Simulation summary

Compound & Case & Functional & Remark & Quadrupole coupling C_Q of ¹⁷O [MHz] & Field-gradient asymmetry η \\
\hline
non-crystalline InGaZnO₄ & O atom (bonded to 1 In, 1 Ga and 2 Zn; 3.68 Å from the defect) at an O vacancy holding one H (charge +1; as H on metal; the missing O was bonded to 2 In and 1 Zn; nearest metals In at 2.1 Å, In at 2.1 Å, Zn at 2.3 Å, Ga at 2.9 Å and Zn at 3.1 Å) & r2SCAN & such values missed their lab check; a learned potential made the glass; the structure isn't a minimum in HSE06 & -3.10 & 0.88 \\